{"compound": "orthorhombic Al6W", "space_group": "No. 63", "method": "r²SCAN", "unscreened plasma energy of the conduction electrons [eV]": 3.29, "unscreened plasma energy (minimum over polarisation directions) [eV]": 3.10, "energy of the lowest plasmon mode [eV]": 17.63, "α_s (opaque sample) [%]": 46, "T_lum (film thickness 10 nm) [%]": 15, "spectral width of the hyperbolic regime [eV]": 0.00}
{"compound": "tetragonal CdAg5Ba", "space_group": "No. 119", "method": "r²SCAN", "unscreened plasma energy of the conduction electrons [eV]": 4.80, "unscreened plasma energy (minimum over polarisation directions) [eV]": 4.03, "energy of the lowest plasmon mode [eV]": 7.27, "−ε_1/ε_2 at 633 nm": 1.4, "α_s (opaque sample) [%]": 29, "T_lum (film thickness 10 nm) [%]": 40}
{"compound": "orthorhombic AlInAg2", "space_group": "No. 25", "method": "r²SCAN", "unscreened plasma energy of the conduction electrons [eV]": 7.26, "unscreened plasma energy (minimum over polarisation directions) [eV]": 6.29, "energy of the lowest plasmon mode [eV]": 11.12, "−ε_1/ε_2 at 633 nm": 0.94, "α_s (opaque sample) [%]": 23, "T_lum (film thickness 10 nm) [%]": 18}
{"compound": "tetragonal Pt3Pd", "space_group": "No. 139", "method": "r²SCAN", "unscreened plasma energy of the conduction electrons [eV]": 6.94, "unscreened plasma energy (minimum over polarisation directions) [eV]": 6.44, "−ε_1/ε_2 at 633 nm": 1.0, "α_s (opaque sample) [%]": 21, "T_lum (film thickness 10 nm) [%]": 18, "spectral width of the hyperbolic regime [eV]": 0.00}
{"compound": "InGa2Al", "space_group": "Pmmm", "method": "r²SCAN", "unscreened plasma energy of the conduction electrons [eV]": 9.66, "unscreened plasma energy (minimum over polarisation directions) [eV]": 9.36, "energy of the lowest plasmon mode [eV]": 13.19, "−ε_1/ε_2 at 633 nm": 2.1, "α_s (opaque sample) [%]": 11, "T_lum (film thickness 10 nm) [%]": 11}
{"compound": "Sc4Pd3Ag", "space_group": "P4/mmm", "method": "r²SCAN", "unscreened plasma energy of the conduction electrons [eV]": 6.03, "energy of the lowest plasmon mode [eV]": 10.74, "−ε_1/ε_2 at 633 nm": 0.88, "α_s (opaque sample) [%]": 38, "T_lum (film thickness 10 nm) [%]": 61, "spectral width of the hyperbolic regime [eV]": 0.00}
{"compound": "orthorhombic InY4Si3", "space_group": "No. 25", "method": "r²SCAN", "unscreened plasma energy of the conduction electrons [eV]": 3.43, "unscreened plasma energy (minimum over polarisation directions) [eV]": 1.89, "energy of the lowest plasmon mode [eV]": 14.08, "α_s (opaque sample) [%]": 53, "T_lum (film thickness 10 nm) [%]": 32, "spectral width of the hyperbolic regime [eV]": 0.00}
{"compound": "orthorhombic Sc5Se4S", "space_group": "No. 71", "method": "r²SCAN", "unscreened plasma energy of the conduction electrons [eV]": 5.31, "unscreened plasma energy (minimum over polarisation directions) [eV]": 4.80, "energy of the lowest plasmon mode [eV]": 2.53, "energy width of the transparent range above the plasmon [eV]": 0.00, "−ε_1/ε_2 at 633 nm": 1.4, "α_s (opaque sample) [%]": 36}